Computed values

Compound  Symmetry  System  Functional  Remark  Result  expt.
KMgP  P4/nmm  -  RPBE  -  calculated widest gap near the Fermi level 2.050 eV; calculated gap between filled and empty levels 2.050 eV  -
La3CuGeSe7  P63, no. 173  Vac_Se^{0} defect (site 3 of 3), 24-atom cell  GGA-PBE  -  calculated widest gap near the Fermi level 1.214 eV; calculated gap between filled and empty levels 1.214 eV  undoped La3CuGeSe7 (hexagonal, P63): band gap 2.0 eV (approximate value)
HfTiO4  P2/c  (001) surface, 10.2 Å film  r²SCAN  -  calculated band gap 2.61 eV  HfTiO4 (orthorhombic, Pbcn): optical gap 3.42 eV (film, annealed, indirect allowed transition, XPS Hf:Ti 0.38:0.62, optical absorption)
defect stannite ZnGa2S4(101) surface  -  9.3 Å film  GGA-PBEsol  -  ionization energy 6.28 eV  -
TiZrCN  P4/mmm, no. 123  Nb_Ti defect, 1 in 8  r²SCAN  -  density of states within about 0.4 eV of the Fermi level 0.323 states/eV per atom  -
costibite CoSbS(100) surface  Pmn21, no. 31  8.9 Å film  r²SCAN  -  density of states within about 0.2 eV of the Fermi level 0.545 states/eV per atom  -
InGaPSb(11-20) surface  P3m1, no. 156  8.4 Å film  DFT-LDA  -  electron affinity 4.11 eV  -
TlAlF4  I4/mcm, no. 140  Zn_Al defect, 1 in 4  RPBE  -  substitution energy 6.58 eV  -
LiAgCO3  P21, no. 4  -  PBE+D3  doubtful: it includes the strain energy of another functional's geometry  energy of mixing from Ag2CO3 and Li2CO3 in the P21/m structure 20.58 meV/atom  -
NiAl3  Cmmm, no. 65  Cd_Al defect (next to 10 Al and 2 Ni), 1 in 24  MACE-MPA-0 (machine-learned potential)  -  substitution energy 0.99 eV  -
GeSiO4(010) surface  P21/c, no. 14  8.6 Å film  HSE06@PBE  -  electron affinity 4.99 eV  -
NbMoSe4  Pmmn, no. 59  -  DFT-LDA  doubtful  density of states within about 0.4 eV of the Fermi level 0.496 states/eV per atom  -
PbZnSSe(10-10) surface  P63mc, no. 186  10.2 Å film  SCAN  -  calculated smallest direct gap 1.484 eV  -
NbW3Te8  Pm  Sn substituting for Nb, 1 in 4  DFT-LDA  -  density of states within about 0.4 eV of the Fermi level 0.381 states/eV per atom  -
Mo4S5Te3  P3m1  V substituting for Mo (site 4 of 4), 1 in 16  PBE+D3(BJ)  -  substitution energy -0.08 eV  -
CdHgSe2  P-4m2  -  PET-OMat-S (machine-learned potential)  -  bulk modulus 42 GPa  -